Simulation summary

[DFT (PBEsol)] TiPtZnIn [F-43m]: softest optical mode frequency at q = 0 (negative if unstable) = 99.27 cm^-1
[DFT (PBEsol)] InGaAl2Sb4 [P-4m2], under 3 GPa: computed bandgap energy = 0.57 eV